Calculated properties

According to LAK on r2SCAN geometries, an O atom (bonded to 2 Ga and 1 Zn; 3.79 Å from the defect) at an O vacancy (charge 0; the missing O was bonded to 2 In and 1 Ga; nearest metals Ga at 1.1 Å, In at 2.0 Å, In at 3.0 Å, Zn at 3.2 Å and In at 3.6 Å) in non-crystalline InGaZnO4 formed by cooling at 270 kelvin per picosecond (remark: such values missed their lab check; a learned potential made the glass; includes a lasting rearrangement of the glass) has a NQCC C_Q for ¹⁷O of 4.74 MHz.